Calculated properties

- C15 LuIr2: r2SCAN net moment 0.0 μB per atom
- calcium iridium boride (CaIr3B4) [P6_3/m]: r²SCAN+rVV10 net moment 0.0 μB per atom
- Li-Ni-Al compound LiNi2Al [Fm-3m]: PBEsol net moment 0.0 μB per atom
- H-LaBO3: r2SCAN net moment 0.0 μB per atom
- KTP-type NaTiO(AsO4): r2SCAN net moment 0.0 μB per atom
- Si3P2S7 [C2]: optB86b-vdW net moment 0.0 μB per atom
- LaBiOSe2 [P4/nmm]: rev-vdW-DF2 net moment 0.0 μB per atom
- ScOCl [Pmmn]: r2SCAN net moment 0.0 μB per atom